compound & space group & theory & remark & formation energy per atom [eV/atom] \\
\hline
monoclinic Zr$_2$Co$_2$FeNi & C2/m, No. 12 & HSE06 hybrid DFT & doubtful & -0.3 \\
tetragonal Ga$_2$Te$_5$ & I4/m, No. 87 & DFT (PBEsol) & - & -0.2 \\
cubic Ca$_3$SnTe$_4$ & Pm$\bar{3}$m, No. 221 & SG4 & - & -1.3 \\
hexagonal Ca$_3$BSbO$_3$ & P6$_3$/mmc, No. 194 & r2SCAN meta-GGA & - & -2.6 \\
CaIrAs & P-6m2 & DFT-LDA & doubtful: it includes the strain energy of another functional's geometry & -0.6 \\
cubic Sn$_3$PbTe$_4$ & Pm$\bar{3}$m, No. 221 & r2SCAN meta-GGA & - & -0.3 \\
Pr2Co3CuB4 & C222 & DFT (PBEsol) & - & -0.4 \\
monoclinic GaAlAs$_2$ & C2/m, No. 12 & optB88-vdW & doubtful: it includes the strain energy of another functional's geometry & -0.3 \\
rhombohedral LuGa$_2$AlO$_6$ & R$\bar{3}$, No. 148 & MACE-MPA-0 (machine-learned potential) & - & -2.7 \\
NbMoCu6 & P4/mmm & DFT-LDA & doubtful: it includes the strain energy of another functional's geometry & 0.2 \\
Cd2Hg3STe4 & Cm & SG4 & - & -0.2 \\
orthorhombic NiCu$_3$ & Cmmm, No. 65 & HSE06 hybrid DFT & doubtful: it includes the strain energy of another functional's geometry & 0.1 \\
tetragonal TiZr$_5$N$_6$ & P4/mmm, No. 123 & r2SCAN meta-GGA & - & -1.9 \\
Sb2OSSe & C2/m & r2SCAN+D3(BJ)-ATM & - & -0.7 \\
orthorhombic InGa$_2$P$_3$ & C222$_1$, No. 20 & PET-OMat-S (machine-learned potential) & - & -0.3 \\
In2Ga5Sb7 & R3m & MACE-MPA-0 (machine-learned potential) & - & -0.1 \\
monoclinic VBiO$_5$ & C2/c, No. 15 & TM & - & -1.5 \\
tetragonal TiCu$_2$Ga & P4/mmm, No. 123 & OFR2 & - & -0.2 \\
rhombohedral YAlCO & R$\bar{3}$m, No. 166 & MACE-MPA-0 (machine-learned potential) & - & -1.7 \\
orthorhombic RhPt$_2$Zn & Cmmm, No. 65 & r2SCAN meta-GGA & - & -0.3 \\
tetragonal Ag$_2$AlBSe$_4$ & I$\bar{4}$, No. 82 & PET-OMAD-S (machine-learned potential) & - & -0.3 \\
TiOs2Sn & Fm-3m & rSCAN & - & -0.3 \\
In4Ga2As3PSb2 & P1 & r2SCAN meta-GGA & - & -0.3 \\
tetragonal LiCuGa$_2$Se$_4$ & I$\bar{4}$2m, No. 121 & BEEF-vdW & - & -0.7 \\
Ti2Co2Ag & Immm & PET-OMat-S (machine-learned potential) & - & -0.1 \\
monoclinic MgCu$_2$Ga$_2$S$_5$ & Cm, No. 8 & r2SCAN meta-GGA & - & -0.9 \\
tetragonal AgAlSnTe$_4$ & I$\bar{4}$, No. 82 & MACE-MPA-0 (machine-learned potential) & - & -0.3 \\
monoclinic Rb$_2$AuAgS$_2$ & C2/m, No. 12 & DFT-LDA & doubtful: it includes the strain energy of another functional's geometry & -0.7 \\
trigonal Ta$_2$CO & P$\bar{3}$m1, No. 164 & HSE06 hybrid DFT & - & -0.9 \\
HgPbZn3S3Te2 & Cm & vdW-DF-cx & doubtful: it includes the strain energy of another functional's geometry & -0.4 \\
trigonal Hf$_2$PtTe$_6$ & P$\bar{3}$m1, No. 164 & MS0 & doubtful: it includes the strain energy of another functional's geometry & -0.7 \\
hexagonal Nb$_4$InC$_2$Te & P$\bar{6}$m2, No. 187 & DFT (PBEsol) & - & -0.5 \\